Compound  Space group  Case  Method  Remark  Defect formation energy [eV]
Sc2AsSe  P4/mmm  neutral As-on-Sc antisite (next to 4 As and 2 Se), 32-atom cell, from the pure elements  r2SCAN+SOC  -  5.1
Al$_5$Ga$_3$As$_8$  Pmm2  neutral missing As atom (VAs) (site 5 of 6), 64-atom cell, chemical potentials of the pure elements  r2SCAN  -  4.2
FeLa$_2$BaS$_5$  I4/mcm  neutral missing La atom (VLa), 36-atom cell, chemical potentials of the pure elements  HSE06  doubtful: it includes the strain energy of another functional's geometry  6.6
Cd$_2$K$_2$STe$_2$  C2/m  neutral interstitial Te (Te$_{i}$), 28-atom cell, chemical potentials of the pure elements  PBEsol  -  0.9
In7PAs4Sb2  P1  neutral As-on-In antisite (site 4 of 7), 28-atom cell, from the pure elements  PBEsol  -  1.6
CaMg2PBi  P3m1  neutral Bi vacancy, 45-atom cell, from the pure elements  vdW-DF2  doubtful: it includes the strain energy of another functional's geometry  2.0
Cs$_4$SSe  R-3m  neutral missing S atom (VS), 24-atom cell, chemical potentials of the pure elements  vdW-DF-cx  doubtful: it includes the strain energy of another functional's geometry  5.1
La2Pd4InSi3  P-4m2  neutral La vacancy, 30-atom cell, from the pure elements  r2SCAN  -  4.4
Co$_2$IrSc$_4$  R-3m  neutral missing Co atom (VCo), 28-atom cell, chemical potentials of the pure elements  LDA  doubtful: it includes the strain energy of another functional's geometry  1.0
Sn$_5$Ga$_3$Ba$_2$  P-4m2  neutral missing Ba atom (VBa), 30-atom cell, chemical potentials of the pure elements  r2SCAN  -  2.7
Ag12Zn3Al  P4/mmm  neutral Zn vacancy (site 2 of 2), 32-atom cell, from the pure elements  PBEsol  -  0.9
Sn$_2$InAg$_5$Au$_4$  P3m1  neutral missing Au atom (VAu) (site 1 of 4), 48-atom cell, chemical potentials of the pure elements  HSE06  doubtful: it includes the strain energy of another functional's geometry  0.7
MnSc$_2$S$_4$  Fd-3m  neutral missing Sc atom (VSc), 28-atom cell, chemical potentials of the pure elements  PBEsol  not the ground state  7.1
SnHf$_2$S$_5$Se  -  neutral Se-on-S antisite (SeS) (site 2 of 5) in a sheet, 27-atom cell, chemical potentials of the pure elements  r2SCAN  -  0.2
Mo$_8$WTa$_3$  P1  neutral missing Ta atom (VTa) (site 1 of 3), 24-atom cell, chemical potentials of the pure elements  HSE06  doubtful: it includes the strain energy of another functional's geometry  5.1
Cs2NaWF6  Fm-3m  neutral Cs vacancy, 30-atom cell, from the pure elements  r2SCAN+D3(BJ)  -  1.5
InRh$_4$TiMg$_2$  P4/mmm  neutral missing Rh atom (VRh), 32-atom cell, chemical potentials of the pure elements  PBEsol  -  1.8
Sn$_2$ScLa$_9$  P4/mmm  neutral missing La atom (VLa) (site 1 of 4), 24-atom cell, chemical potentials of the pure elements  LDA  doubtful: it includes the strain energy of another functional's geometry  1.5
ScTaFe4  F-43m  neutral Sc vacancy, 24-atom cell, from the pure elements  SOGGA  doubtful: it includes the strain energy of another functional's geometry  4.2
Al$_7$Ti  Fm-3m  neutral Ti-on-Al antisite (TiAl) (next to 10 Al and 2 Ti), 32-atom supercell, Ti-rich conditions  r2SCAN  -  -1.1
Ba$_2$GeTe$_2$F$_2$  P-4m2  neutral missing Ba atom (VBa), 28-atom cell, chemical potentials of the pure elements  r2SCAN  -  4.8
SnAg$_3$Mg$_4$  R-3m  neutral Mg-on-Sn antisite (MgSn), 32-atom cell, chemical potentials of the pure elements  optB88-vdW  doubtful: it includes the strain energy of another functional's geometry  0.3
MnHf$_6$As$_2$  P31m  neutral Mn-on-Hf antisite (MnHf) (14-fold site), 27-atom cell, chemical potentials of the pure elements  HSE06  doubtful: it includes the strain energy of another functional's geometry  1.1
Ca2AuCu  P4/mmm  neutral Ca vacancy, 32-atom cell, from the pure elements  r2SCAN+SOC  -  2.0